Calculated properties

crystal	symmetry	functional	remark	excess enthalpy over a mechanical mixture of P21/m LaPbO₂Cl and P21/m LaPbS₂Cl [meV atom⁻¹]
monoclinic PbLaSOCl	No. 6	hybrid DFT (HSE06)	doubtful: the cell and its end members may not have kept one structure	55.59